Calculated properties

orthorhombic ordered Sr₂Al₁.₅Ga₁.₅ in Amm2 by BLYP (remark: doubtful: it includes the strain energy of another functional's geometry) → energy of mixing ΔE_mix (reference states: Sr₂Ga₃ and Sr₂Al₃, both in space group Cmcm) -7.350 meV atom⁻¹
Sr4AlGa5 in Amm2 by DFT (r2SCAN) (remark: doubtful: the cell and its end members may not have kept one structure) → energy of mixing ΔE_mix (reference states: Sr₂Ga₃ and Sr₂Al₃, both in space group Cmcm) -8.620 meV atom⁻¹